crystal & case & functional & remark & oxygen K-edge photoabsorption onset (defined by σ reaching 0.25 Mb) [eV] & centroid energy of the O K-edge absorption spectrum between 528 and 548 eV [eV] & X-ray absorption peak energy Ep (O K edge, 1st of 4 peaks) [eV] & photon energy of O K-edge absorption peak 2 of 4 [eV] & oxygen K-edge NEXAFS peak position (3rd peak out of 4) [eV] & photon energy of the 4th of 4 absorption maxima at the oxygen K edge [eV] \\
\hline
a-InGaZnO4 at a low density of 5.53 g/cm³ & O atom (neighbours Zn at 1.95 Å (which has 4 O), Zn at 1.95 Å (4 O), Zn at 2.02 Å (4 O), Zn at 2.04 Å (4 O); 3.45 Å from the defect) at an O vacancy (charge 0; the missing O was bonded to 1 In, 1 Ga and 1 Zn; nearest metals Zn at 1.4 Å, Ga at 1.7 Å, In at 1.9 Å, Zn at 2.8 Å and Zn at 3.4 Å), 1 eV broadening, energy scale calibrated to ZnO's measured peak & r²SCAN with a full core hole & such values missed their lab check; a learned potential made the glass & 532.16 & 538.62 & 534.1 & 536.7 & 539.1 & 544.2 \\